r2SCAN+rVV10 predicts that the reaction C=C + HF → C(F)-CH of one molecule with one C=C bond in amorphous carbon hydrogenated to 36 at.% H (model composition C96H54) (at one 1.34 Å bond picked as typical, with the attacked C bonded to 3 C, and the double bond's other C to 1 H and 2 C at angles of 118° and 118° to the bond, with the molecule beside it, before it reacts) (remark: the glass is a bond-switching model) has a distance from the attacked C to the double bond's other C of 1.33 Å, a distance from the attacked C to the molecule's F of 2.54 Å, a distance from the molecule's F to the transferred H of 0.99 Å and a distance from the double bond's other C to the transferred H of 2.66 Å.